Calculated properties

scalar-relativistic r2SCAN run on neutral Mg atom interacting with a second neutral Mg atom in vacuum, lowest state found, E(AB) − E(A) − E(B) (remark: not checked against measurements) finished: interatomic potential energy U(r) at r = 1.4 Å = 12.04 eV, interatomic potential energy U(r) at r = 1.5 Å = 9.527 eV, interatomic potential energy U(r) at r = 1.6 Å = 7.594 eV, interatomic potential energy U(r) at r = 1.8 Å = 4.828 eV, interatomic potential energy U(r) at r = 2 Å = 3.051 eV, interatomic potential energy U(r) at r = 2.2 Å = 1.883 eV
r2SCAN-D4//ωB97X-D3(BJ) run on the gas-phase dissociation WO2Cl2 → WO2Cl + Cl (remark: not checked against measurements) finished: ΔE_diss(0 K) = 4.73 eV